YScInN3 (P3m1), +3% biaxial strain in the (0001) plane, other dimensions held by PBE => mean distance to the nearest neighbour 2.376 Å, shortest distance from In to its first shell of neighbours 2.397 Å, longest distance from In to its first shell of neighbours 2.446 Å
Pt2Pd2GeSi (Cm), +2.4% uniaxial strain along [010], other dimensions held by r2SCAN => mean distance to the nearest neighbour 2.464 Å, shortest distance from Pd to its first shell of neighbours 2.428 Å, longest distance from Pd to its first shell of neighbours 3.089 Å
Ba3NSb (Pm-3m), on the lattice of Sr3NSb by PBE => mean distance to the nearest neighbour 2.823 Å, mean distance from the Ba site to its 2 nearest neighbours 2.607 Å
YNbO4 (P21/c), -1.5% biaxial strain in the (100) plane, other dimensions held by PBEsol => mean distance to the nearest neighbour 1.992 Å, shortest distance from Nb to its first shell of neighbours 1.930 Å, longest distance from Nb to its first shell of neighbours 2.012 Å
MnFe3PdNi3 (P4mm), +1% uniaxial strain along [110], other dimensions held by PBE => mean distance to the nearest neighbour 2.536 Å, shortest distance from Pd to its first shell of neighbours 2.633 Å, longest distance from Pd to its first shell of neighbours 2.751 Å
TaFeSb (F-43m), on the lattice of VFeSb by PBEsol => mean distance to the nearest neighbour 2.478 Å, mean distance from the Ta site to its 4 nearest neighbours 2.478 Å
CdHgSeTe (Pmm2), -3% biaxial strain in the (001) plane, other dimensions held by PBE => mean distance to the nearest neighbour 2.693 Å, shortest distance from Te to its first shell of neighbours 2.782 Å, longest distance from Te to its first shell of neighbours 2.794 Å
ordered Sn0.5Si0.5S2 (I-4), on the lattice of SnGeS4 by PBEsol => mean distance to the nearest neighbour 2.188 Å, mean distance from the Si site to its 4 nearest neighbours 2.139 Å
BaSrHf2O6 (P4/mmm), +2% biaxial strain in the (001) plane, other dimensions held by PBE => mean distance to the nearest neighbour 2.283 Å, shortest distance from O to its first shell of neighbours 2.066 Å, longest distance from O to its first shell of neighbours 2.134 Å
MgSO4 (Cmcm), +5.4% shear strain between [010] and [100] by PBE => mean distance to the nearest neighbour 1.574 Å, shortest distance from O to its first shell of neighbours 1.466 Å, longest distance from O to its first shell of neighbours 1.514 Å
ReMoO6, 2D sheet by PBE => mean distance to the nearest neighbour 1.811 Å, height between the outermost atoms 6.320 Å, lattice constant a 3.758 Å, lattice constant b 3.785 Å, mean distance from the Re site to its 5 nearest neighbours 1.871 Å
ordered Cd0.75Zn0.25Se (P3m1), +3% shear strain between [11-20] and [1-100] by PBE => mean distance to the nearest neighbour 2.604 Å, shortest distance from Se to its first shell of neighbours 2.487 Å, longest distance from Se to its first shell of neighbours 2.686 Å